Simulation summary

* NbSn (space group P213): r²SCAN unscreened Drude ħω_p 3.47 eV, lowest plasmon energy 17.43 eV, solar absorptivity of the opaque material 48 %, light transmittance τv of a 10 nm layer 27 %, interband ε2 averaged over 800–2500 nm 29
* CaTiF5 (space group P21/c): r²SCAN+U E_hull 14 meV atom⁻¹, ρ 2.96 g/cc